We ran r2SCAN+rVV10 on the band of the scissor of NH2 bonded to Hf and Si (one mode per cell) at the reacting site after the step N-H* + Hf(NEtMe)4 → N-Hf(NEtMe)3* + HNEtMe on fully passivated Si(100)-2×1 with one NH2 on each dimer atom along one side of the row and one H on each along the other (1.2 nm² cell) (remark: not checked against measurements; the product may have lower forms) and found that its IR intensity per cell from the dynamic dipole normal to the surface is 1.7 km/mol.
When the band of the O-H stretch of hydrogen-bonded OH bonded to Si (2 modes per cell) at the reacting site before the step Hf-O-H* + TiCl4 → Hf-O-TiCl3* + HCl (earlier: HfCl4 binds at O-H and loses Cl as HCl, then H2O replaces the grafted group's Cl with OH, releasing HCl (three times)) on alpha-cristobalite SiO2 (101) surface carrying 4.9 × 10¹⁴ single silanols/cm² (1.6 nm² cell) is calculated with DFT (PBEsol) (remark: not checked against measurements), the IR intensity per cell from the dynamic dipole normal to the surface is 540 km/mol.
We ran DFT (PBEsol) on the band of the O-H stretch of OH bonded to Ga (one mode per cell) at the reacting site after the step O-SiH2(NEt2)* + H2O → O-SiH2(OH)* + HNEt2 (earlier: SiH2(NEt2)2 binds at O-H and loses NEt2 as HNEt2) on amorphous InGaZnO4 surface with 6.9 OH groups per nm² (1.2 nm² cell) (remark: not checked against measurements; one small patch, and a learned potential made the glass; the product may have lower forms) and found that its IR intensity per cell from the dynamic dipole normal to the surface is 2.8 km/mol.
When the band of the antisymmetric deformation of CH3 bonded to C (mixed with the scissor of CH2 bonded to C and N; 2 modes per cell) at the reacting site after the step N-Hf(NH2)(NEtMe)2* + NH3 → N-Hf(NH2)2(NEtMe)* + HNEtMe (earlier: Hf(NEtMe)4 binds at N-H and loses NEtMe as HNEtMe, then NH3 replaces the grafted group's NEtMe with NH2, releasing HNEtMe) on (0001) face of beta-Si3N4 carrying 6.0 NH2 sites and 6.0 NH sites per nm² (1.5 nm² cell) is calculated with DFT (PBEsol) (remark: not checked against measurements; the product may have lower forms; rough, from few k-points), the infrared band strength per cell, summed over the two in-plane axes is 4.6 km/mol.
When the band of the Al-O stretch of OH bonded to two Al (2 modes per cell) at the reacting site after the step O-SiMe3* + ZnEt2 → O-ZnEt* + SiMe3Et (earlier: SiMe3(NMe2) binds at O-H and loses NMe2 as HNMe2) on hydroxylated α-Al2O3(0001), with 15.3 bridging OH per nm² (1.4 nm² cell) is calculated with DFT (PBEsol) (remark: not checked against measurements; another conformer than in r2SCAN+rVV10; the product may have lower forms; less sure, as it couples to atoms that were held), the IR intensity per cell from the dynamic dipole normal to the surface is 42 km/mol.
When the band of the C-C stretch of CH3 bonded to C (the 3rd highest in wavenumber of 4 such; one mode per cell) at the reacting site after the step SiH3(NiPr2) → SiH3* + NiPr2* on clean Ru(0001) (1.0 nm² cell) is calculated with r2SCAN+rVV10 (remark: not checked against measurements; the product may have lower forms), the IR intensity per cell from the dynamic dipole normal to the surface is 0.0 km/mol.
When the band of the Si-O stretch of OH bonded to Si (the lower in wavenumber of 2 such; 3 modes per cell) at the reacting site after the step O-H* + Hf(NMe2)4 → O-Hf(NMe2)3* + HNMe2 on 4H-SiC(0001), with one OH on each top Si atom (1.0 nm² cell) is calculated with rev-vdW-DF2 (remark: not checked against measurements; an idealized termination; the product may have lower forms), the IR intensity per cell from the dynamic dipole normal to the surface is 44 km/mol.